Computed values

crystal  space group  system  method  remark  result
Ca₂YAg  P4mm, No. 99  -  r2SCAN  -  lattice parameter along the a axis 3.689 Å; lattice constant c 9.516 Å; ρ 3.550 g cm⁻³; mean nearest-neighbor separation 3.267 Å; shortest interatomic distance 3.068 Å
HfTeH2  R3m  Sb substituting for Te, 1 in 16  HSE06  doubtful  substitution energy 1.28 eV
Cd7HgO8  Cmmm  -  N12  doubtful: it includes the strain energy of another functional's geometry  ΔEf -0.87 eV/atom
Cs2Tl3Br5  C2/m  In substituting for Tl (6-fold site), 1 in 9  PET-OMat-S (machine-learned potential)  -  substitution energy 0.44 eV
NbPdTe₂  P2₁/c, No. 14  -  r²SCAN+D3(BJ)  -  N(E) within ~0.4 eV of EF 0.441 states/eV per atom
TaNbWCo₉  Amm2, No. 38  neutral antisite W on the Co sublattice (W_{Co}) (next to 8 Co, 2 Nb, 1 Ta and 1 W), 24-atom supercell, referenced to the pure elements  HSE06  doubtful: it includes the strain energy of another functional's geometry  formation energy 1.00 eV
Pt9AuCu2  P4/mmm  -  HSE06  -  N(E) within ~0.4 eV of EF 0.608 states/eV per atom
ilmenite-type ZnGeO₃  R3̄, No. 148  Re replacing Zn (Re_{Zn}), sublattice concentration 1/8  HSE06  doubtful: the moment doesn't fit the electron count, so bands are partly filled on this k-mesh  theoretical maximum gap around the Fermi energy 2.950 eV; theoretical gap between the highest occupied and lowest unoccupied levels 0.000 eV; net spin magnetic moment per cell 1.25 Bohr magnetons; largest atomic spin magnetic moment 1.156 Bohr magnetons
Zr₂N(101̄0)  P3̄m1, No. 164  thickness t = 5.6 Å  HSE06  -  work function 3.12 eV
YSc₂InN₄  C2/m, No. 12  neutral missing N atom (v_{N}) (next to 1 In, 3 Sc and 2 Y), 32-atom supercell, referenced to the pure elements  r2SCAN  -  formation energy 3.32 eV
Rb₄IrO₄(010)  C2/m, No. 12  thickness t = 6.5 Å  PBEsol  -  IP 1.31 eV
pyrite IrO₂  -  Se replacing O (Se_{O}), sublattice concentration 1/16  r2SCAN  -  lattice parameter along the a axis 4.973 Å; mean distance between the dopant and its 3 nearest neighbours 2.174 Å; ΔV/V (per-atom volumes) 5.586 %